clean AlN(11-20), reaction Sc (adatom) + Al (top layer) → Sc (top layer) + Al (adatom) (incorporation of an adatom), 1.07 nm² cell / r2SCAN+rVV10 / Bader charge of the Sc atom (as an adatom): 0.87 e
ZnInGaO4 (space group R3m), Sc_Ga / r²SCAN / QTAIM charge of the Sc atom with the defect in the 0 charge state: 2.07 e